compound	symmetry	case	functional	remark	result
CrB-type manganese monoboride	-	-	PBEsol+DMFT	-	largest lasting moment of a d shell in the paramagnet 1.262 μB; largest instantaneous moment of a d shell 2.245 μB
hR24-tungsten triboride	-	vanadium replacing tungsten, x_V = 25%	PBEsol+DMFT	-	largest lasting moment of a d shell in the paramagnet 0.073 μB; largest instantaneous moment of a d shell 1.742 μB
FeVO₄ (ferric vanadate)	I4̄m2, #119	-	PBEsol+DMFT	-	largest lasting moment of a d shell in the paramagnet 4.553 μB; largest instantaneous moment of a d shell 4.598 μB
Ta₃VMn₄Co₈	Pm3̄m, #221	-	PBEsol+DMFT	-	largest lasting moment of a d shell in the paramagnet 3.504 μB; largest instantaneous moment of a d shell 3.671 μB
V₂AuS₄	Imm2, #44	-	PBEsol+DMFT	-	largest lasting moment of a d shell in the paramagnet 0.478 μB; largest instantaneous moment of a d shell 1.848 μB; mass enhancement of the quasiparticles 1.539
(100) FeCuAl surface	P4/nmm, #129	5.8 Å slab	PBEsol+DMFT	-	largest lasting moment of a d shell in the paramagnet 2.576 μB; largest instantaneous moment of a d shell 2.751 μB
α-technetium trichloride	-	ruthenium replacing technetium (Ru_{Tc}), 1/6 substitution	PBEsol+DMFT	-	largest lasting moment of a d shell in the paramagnet 0.539 μB; largest instantaneous moment of a d shell 1.820 μB
(100) TaMoO₄ surface	Cmmm, #65	10.4 Å slab	PBEsol+DMFT	-	largest lasting moment of a d shell in the paramagnet 1.660 μB; largest instantaneous moment of a d shell 2.188 μB
wolframite-type scandium niobate	P2/c, #13	indium replacing scandium (In_{Sc}), 1/4 substitution	PBEsol+DMFT	-	largest lasting moment of a d shell in the paramagnet 0.035 μB; largest instantaneous moment of a d shell 1.352 μB
(101̄0) GdPdAl surface	P6̄2m, #189	18.5 Å slab	PBEsol+DMFT	-	largest lasting moment of a d shell in the paramagnet 0.003 μB; largest instantaneous moment of a d shell 0.767 μB; mass enhancement of the quasiparticles 1.002
MnRuIrGa	R3m, #160	-	PBEsol+DMFT	-	largest lasting moment of a d shell in the paramagnet 3.228 μB; largest instantaneous moment of a d shell 3.465 μB
cubic perovskite TlMnCl3	Pm-3m	neutral Li interstitial, 30-atom cell	PBEsol+DMFT	-	largest lasting moment of a d shell in the paramagnet 4.855 μB; largest instantaneous moment of a d shell 4.869 μB
La₅FeAg₂	Pbam, #55	-	PBEsol+DMFT	-	largest lasting moment of a d shell in the paramagnet 0.175 μB; largest instantaneous moment of a d shell 1.742 μB; mass enhancement of the quasiparticles 1.047
IrPdZnSn	I4̄m2, #119	-	PBEsol+DMFT	-	largest lasting moment of a d shell in the paramagnet 0.014 μB; largest instantaneous moment of a d shell 0.666 μB; mass enhancement of the quasiparticles 1.006
La₂TiZnBi₂O₂	P4̄m2, #115	-	PBEsol+DMFT	-	largest lasting moment of a d shell in the paramagnet 0.640 μB; largest instantaneous moment of a d shell 1.795 μB; mass enhancement of the quasiparticles 1.436
(010) SrNiF₄ surface	Cmc2₁, #36	14.3 Å slab	PBEsol+DMFT	not the ground state	largest lasting moment of a d shell in the paramagnet 1.931 μB; largest instantaneous moment of a d shell 1.949 μB